Task: estimate the r2SCAN+U result for NbW3O8 (space group Fmmm).
Answer: computed lowest direct bandgap 0.81 eV

Task: estimate the r2SCAN+U result for MgSc2SiO6 (space group P-1) (ISPIN = 1).
Answer: computed lowest direct bandgap 4.30 eV

Task: estimate the r2SCAN+rVV10 result for Bi2WO6 (space group Fmm2).
Answer: computed lowest direct bandgap 2.75 eV

Q: What does DFT-HSE06 give for Ra4AcThMo2O12 (space group Pm)?
A: The computed lowest direct bandgap is 1.43 eV, the theoretical density is 8.50 g/cm^3 and the energy relative to competing phases is 16 meV per atom.

Q: What does DFT-r2SCAN give for Sr4CoN3 (space group P21/c)?
A: The computed lowest direct bandgap is 0.89 eV.

Q: What does DFT-HSE06 give for SeBr2 (space group P42/mnm)?
A: The computed lowest direct bandgap is 1.89 eV.

Q: What does DFT-HSE06 give for Sr3VO5 (space group I4/mcm)?
A: The computed lowest direct bandgap is 1.45 eV and the theoretical density is 5.16 g/cm^3.

Q: What does r2SCAN+rVV10 give for FeHfZrS5 (space group C2/m)?
A: The computed lowest direct bandgap is 0.59 eV.

Task: estimate the DFT-HSE06 result for RbSc3In3(NO2)F20 (space group Pm).
Answer: computed lowest direct bandgap 5.07 eV

Q: What does DFT-HSE06 give for Li2FeP4O12 (space group C2)?
A: The computed lowest direct bandgap is 4.33 eV, the theoretical density is 3.02 g/cm^3 and the energy relative to competing phases is 15 meV per atom.

Task: estimate the DFT-r2SCAN result for Zn3MoO6 (space group P-421m).
Answer: computed lowest direct bandgap 1.31 eV

Task: estimate the DFT-HSE06 result for Li6LaAs3 (space group R-3m).
Answer: computed lowest direct bandgap 1.49 eV and computed band gap in the presence of spin-orbit coupling 0.85 eV

Task: estimate the DFT-HSE06 result for MgAl2SbAsSe4 (space group P3m1).
Answer: computed lowest direct bandgap 1.88 eV

Task: estimate the DFT-HSE06 result for Zn3(PO4)2 (space group P-1).
Answer: computed lowest direct bandgap 5.59 eV

Task: estimate the DFT-HSE06 result for NaCuO (space group I4/mmm).
Answer: computed lowest direct bandgap 2.83 eV

Q: What does DFT-r2SCAN give for Sc2SeS2 (space group C2/m)?
A: The computed lowest direct bandgap is 1.44 eV.

Task: estimate the r2SCAN+U result for CaBiFeO4 (space group P212121).
Answer: computed lowest direct bandgap 2.44 eV

Q: What does r2SCAN+U+rVV10 give for LaVF7 (space group P21/c)?
A: The computed lowest direct bandgap is 1.50 eV.

Task: estimate the r2SCANh result for Ag2RuCO2F6 (space group P-1).
Answer: computed lowest direct bandgap 1.90 eV and theoretical density 4.01 g/cm^3

Q: What does r2SCAN+rVV10 give for K3Mg3Al5Ir4O24 (space group P312)?
A: The computed lowest direct bandgap is 0.53 eV.

Q: What does HSE06+D3 give for C2NF3 (space group P21/c)?
A: The computed lowest direct bandgap is 8.78 eV, the theoretical density is 1.67 g/cm^3 and the energy relative to competing phases is 358 meV per atom.

Q: What does DFT-HSE06 give for CaCO3 (space group C2221)?
A: The computed lowest direct bandgap is 7.83 eV.

Task: estimate the DFT-HSE06 result for Rb8Sr6Lu6SnTe7O42 (space group P-1).
Answer: computed lowest direct bandgap 3.62 eV

Task: estimate the DFT-HSE06 result for orthorhombic perovskite GdRuO3.
Answer: computed lowest direct bandgap 1.78 eV and computed band gap in the presence of spin-orbit coupling 1.72 eV

Task: estimate the DFT-PBEsol result for B6O (space group R-3m).
Answer: computed lowest direct bandgap 1.84 eV

Q: What does r2SCAN+D4 give for Sc2HPO (space group P3m1)?
A: The computed lowest direct bandgap is 1.99 eV.

Task: estimate the r2SCAN+rVV10 result for BiGa3O6 (space group P63/mmc).
Answer: computed lowest direct bandgap 2.54 eV

Q: What does r2SCAN+U give for SrAcFeTaO6 (space group P-1)?
A: The computed lowest direct bandgap is 2.47 eV.

Task: estimate the DFT-HSE06 result for Cs3SI (space group Cmcm).
Answer: computed lowest direct bandgap 2.34 eV

Task: estimate the r2SCAN+rVV10 result for ZrNbMoS5 (space group P1).
Answer: computed lowest direct bandgap 0.27 eV

Q: What does DFT-r2SCAN give for YGaMoO6 (space group Pna21)?
A: The computed lowest direct bandgap is 2.93 eV.

Q: What does DFT-r2SCAN give for TiGe3N5 (space group Pnma)?
A: The computed lowest direct bandgap is 1.12 eV.